First-principles data

Task: estimate the LAK on r2SCAN geometries result for an O atom (bonded to 3 In and 1 Zn; 3.57 Å from the defect) at an O vacancy holding one H (charge +1; as H on metal; the missing O was bonded to 3 In and 1 Ga; nearest metals Ga at 1.7 Å, In at 2.4 Å, In at 2.4 Å, In at 2.8 Å and Zn at 3.5 Å) in amorphous multicomponent oxide with In, Ga and Zn cations in a mole ratio of 5:1:6 (remark: such values missed their lab check; a learned potential made the glass; the sign means little, as η is near 1).
Answer: oxygen-17 quadrupolar coupling C_Q -2.30 MHz

Q: What does LAK on r2SCAN geometries give for an O atom (neighbours Ga at 1.87 Å (which has 4 O), Ga at 1.96 Å (5 O), Ga at 2.00 Å (4 O), Ga at 2.25 Å (5 O); 2.92 Å from the defect) at an O vacancy (charge +2; the missing O was bonded to 3 Ga; nearest metals Ga at 2.3 Å, Ga at 2.3 Å, Ga at 2.9 Å, Ga at 3.0 Å and Zn at 3.3 Å) in a-GaZnO (Ga:Zn = 5:1) (remark: such values missed their lab check; a learned potential made the glass; includes a lasting rearrangement of the glass)?
A: The oxygen-17 quadrupolar coupling C_Q is 3.19 MHz and the electric-field-gradient (EFG) asymmetry η is 0.32.

Task: estimate the HSE06 on r2SCAN geometries result for an O atom (bonded to 2 In and 1 Ga; 2.97 Å from the defect) at an O vacancy holding two H (charge +2; as one H on metal and a hydroxyl; the missing O was bonded to 2 In and 1 Ga; nearest metals Ga at 1.9 Å, In at 2.2 Å, In at 2.2 Å, In at 3.4 Å and In at 3.7 Å) in a-InGaO (In:Ga = 2:1) (remark: such values missed their lab check; a learned potential made the glass).
Answer: oxygen-17 quadrupolar coupling C_Q -6.55 MHz

Task: estimate the HSE06 on r2SCAN geometries result for an O atom (bonded to 1 In and 2 Ga; 2.63 Å from the defect) at interstitial H (charge -1; as a hydroxyl; nearest metals Ga at 2.5 Å, Ga at 2.5 Å, Ga at 2.5 Å, Ga at 2.6 Å and In at 2.8 Å) in a-InGaO (In:Ga = 1:2) (remark: such values missed their lab check; a learned potential made the glass; metals trap two of the electrons, and in HSE06 such forms are almost never as stable as charge +1; includes a lasting rearrangement of the glass).
Answer: oxygen-17 quadrupolar coupling C_Q 3.83 MHz

Task: estimate the LAK on r2SCAN geometries result for an O atom (bonded to 3 In and 1 Ga; to 2 In and 1 Ga without the defect; 3.74 Å from the defect) at an O vacancy (charge 0; the missing O was bonded to 2 In, 1 Ga and 1 Zn; nearest metals Zn at 1.6 Å, Ga at 1.7 Å, In at 2.4 Å, In at 2.6 Å and In at 3.5 Å) in amorphous multicomponent oxide with In, Ga and Zn cations in a mole ratio of 2:3:1 (remark: such values missed their lab check; a learned potential made the glass).
Answer: oxygen-17 quadrupolar coupling C_Q 3.72 MHz

Q: What does LAK on r2SCAN geometries give for an O atom (bonded to 3 Ga; 3.60 Å from the defect) at interstitial H (charge +1; as a hydroxyl; nearest metals Ga at 2.4 Å, Ga at 2.5 Å, Ga at 2.7 Å, Ga at 2.7 Å and In at 3.5 Å) in a-InGaO (In:Ga = 1:5) (remark: such values missed their lab check; a learned potential made the glass; includes a lasting rearrangement of the glass)?
A: The oxygen-17 quadrupolar coupling C_Q is 6.65 MHz.

Q: What does DFT (r2SCAN) give for an O atom (bonded to 3 In and 1 Zn at 2.12 to 2.41 Å) in amorphous multicomponent oxide with In, Ga and Zn cations in a mole ratio of 1:3:6 (defect-free, quenched sample 6) (remark: such values missed their lab check; a learned potential made the glass; the sign means little, as η is near 1)?
A: The oxygen-17 quadrupolar coupling C_Q is 4.03 MHz and the electric-field-gradient (EFG) asymmetry η is 0.90.

Q: What does DFT (r2SCAN) give for an O atom (bonded to 3 In and 1 Zn at 2.01 to 2.28 Å) in amorphous In-Zn oxide (In:Zn = 1:1) (defect-free, quenched sample 7) (remark: such values missed their lab check; a learned potential made the glass; the sign means little, as η is near 1)?
A: The oxygen-17 quadrupolar coupling C_Q is 2.20 MHz and the electric-field-gradient (EFG) asymmetry η is 0.91.